Computed values

Sc7Sn2B10 [P-6m2]
functional: PBE
shear modulus: 117 GPa
Young's modulus: 275 GPa

KO$_2$Y [R$\bar{3}$m]
functional: r2SCAN
shear modulus: 55 GPa
Young's modulus: 136 GPa

Lu2YB6 [P6/mmm]
functional: r2SCAN
shear modulus: 175 GPa
Young's modulus: 395 GPa

ordered Ba$_{0.5}$Ca$_{0.5}$Cu$_4$ [P6/mmm]
functional: r2SCAN
shear modulus: 21.5 GPa
Young's modulus: 56.9 GPa

m-lanthanum niobate
functional: r2SCAN
shear modulus: 39 GPa
Young's modulus: 103 GPa

CrFe$_2$Mn [P$\bar{3}$m1], spin-paired calculation
functional: PBE
shear modulus: 125 GPa
Young's modulus: 327 GPa

B$_3$Ru$_5$W$_2$ [Cmc2$_1$]
functional: r2SCAN
shear modulus: 107.6 GPa
Young's modulus: 291 GPa

Ta2VRe [Fm-3m], no spin
functional: r2SCAN
shear modulus: 79 GPa
Young's modulus: 215 GPa

LaBO3 [Pnma]
functional: PBE
shear modulus: 47 GPa
Young's modulus: 121 GPa

AsB$_3$O$_6$ [C2]
functional: r2SCAN
shear modulus: 39 GPa
Young's modulus: 96 GPa

CCrHf [P4/nmm]
functional: r2SCAN
shear modulus: 146 GPa
Young's modulus: 337 GPa

Al$_4$Mo$_3$Zn$_5$ [I4/mmm]
functional: r2SCAN
shear modulus: 82 GPa
Young's modulus: 209 GPa

sodium hydroxide [I4/m]
functional: PBE
shear modulus: 5.5 GPa
Young's modulus: 15 GPa

FeO$_6$Sb$_2$ [P$\bar{3}$1m]
functional: r2SCAN+U
shear modulus: 43.4 GPa
Young's modulus: 118 GPa

Au$_4$BiCa [F$\bar{4}$3m]
functional: r2SCAN
shear modulus: 26 GPa
Young's modulus: 73 GPa

BaGa$_2$Ir$_2$ [I4/mmm]
functional: r2SCAN
shear modulus: 46 GPa
Young's modulus: 114 GPa

cristobalite-type boron phosphate
functional: r2SCAN
shear modulus: 66 GPa
Young's modulus: 148 GPa

LuNiP [P6$_3$/mmc]
functional: r2SCAN
shear modulus: 72 GPa
Young's modulus: 183 GPa

Pb$_3$SeZr$_5$ [P6$_3$/mcm]
functional: r2SCAN
shear modulus: 63 GPa
Young's modulus: 159 GPa

cubic Laves phase Be$_2$Ta
functional: r2SCAN
shear modulus: 133.8 GPa
Young's modulus: 319 GPa

BaKO$_6$Ta$_2$ [P4/mmm]
functional: r2SCAN
shear modulus: 117 GPa
Young's modulus: 295 GPa

Si2ON2 [Pbca]
functional: PBE
shear modulus: 102 GPa
Young's modulus: 255 GPa
observed: Si2ON2 (Cmc21): shear modulus 92 GPa (ceramic, hot-pressed), Young's modulus 230 GPa (ceramic, extrapolated to zero porosity, MgO additive, ultrasonic phase comparison)

PbSe$_4$Tl$_2$Zr [C2/c]
functional: r2SCAN+rVV10
shear modulus: 24 GPa
Young's modulus: 60 GPa

BMgY [P$\bar{3}$m1]
functional: r2SCAN
shear modulus: 42 GPa
Young's modulus: 104 GPa